Calculated properties

compound	symmetry	case	measured	theory	remark	result
VNiSi	F-43m	on the lattice of TaNiSi	-	LAK	-	D(E) averaged from about 0.2 eV below to about 0.2 eV above E_F 1.145 states/eV per atom; average electron speed at the Fermi level 1.425 10⁵ m/s; spin polarisation near the Fermi level 99.87 %; maximum site-projected spin moment 1.128 μB
TiPt2NiSi4	Pm	-	-	DFT (r2SCAN)	-	D(E) averaged from about 0.2 eV below to about 0.2 eV above E_F 0.519 states/eV per atom
Sn2HfTiO6	Amm2	+1.2% uniaxial strain along [001]	-	revPBE	-	harmonic average of the effective mass of holes over crystal directions 0.510 m_0
Tl5Cl4I	P4/mmm	-	-	DFT (PBE)	-	harmonic average of the effective mass of holes over crystal directions 0.775 m_0
InGa2AlAs4	Cm	-	-	DFT (r2SCAN)	-	enthalpy of formation -0.5 eV/atom
Ca2CuFe2O5	Cmmm	-	-	DFT (r2SCAN)	-	maximum site-projected spin moment 3.530 μB
BiSb3Se2Te4	Cm	+0.8% biaxial strain in the (001) plane	-	MACE-MPA-0 (machine-learned potential)	-	V/N 34 Å^3/atom
Ba2ZrTiO6	P4/mmm	at 4 GPa	-	PBE+U	-	conduction-band effective mass 0.61 m_0
Na2Cd3Te4	P-43m	on the lattice of Na2Mg3Te4	-	DFT-LDA	-	min. optical phonon freq. at Γ (imag. as negative) 38.44 cm^-1
MnNbS4	Amm2	+1.6% biaxial strain in the (100) plane	-	DFT (PBE)	-	maximum site-projected spin moment 2.919 μB
HfTaWC	P-6m2	-	-	MACE-MPA-0 (machine-learned potential)	-	second-order elastic constant C11 195.6 GPa; second-order elastic constant C12 268.0 GPa; second-order elastic constant C13 128.8 GPa; second-order elastic constant C33 269.9 GPa; second-order elastic constant C44 20.64 GPa
Ag6InSi	P4/mmm	-	-	PET-OMAD-S (machine-learned potential)	-	second-order elastic constant C44 31.31 GPa; Poisson's ratio from the Hill-averaged bulk and shear moduli 0.405; longitudinal acoustic velocity (polycrystalline average) 3.690 km/s; isotropic aggregate V_S 1.474 km/s; θ_D from elastic constants 193.6 K
zinc metasilicate (ZnSiO3)	Imm2	started as Cm	ZnSiO3 (phase not stated): formation enthalpy -294.6 kcal/mol, or -2.555 eV/atom (298 K)	vdW-DF2	doubtful: it includes the strain energy of another functional's geometry	enthalpy of formation -2.1 eV/atom
BiSbS3	-	2D form, +0.8% biaxial strain in its plane	-	PET-OMat-S (machine-learned potential)	-	E_strained − E_unstrained 0.926 meV/atom; mean normal membrane stress (tension positive) 0.664 N/m
W2MoS3Se3	-	2D form, -1.2% uniaxial strain in its plane, at right angles to a shortest lattice vector	-	DFT (PBEsol)	doubtful	IP 5.3 eV
CrMo7N8	P3m1	-	-	DFT (PBE)	-	mass density 8.737 g/cc; mean nearest-neighbour (NN) spacing 2.117 Å; unit cell dimension a 5.720 Å; cell length c 5.606 Å; average Cr-site bond length (6 nearest neighbors) 2.129 Å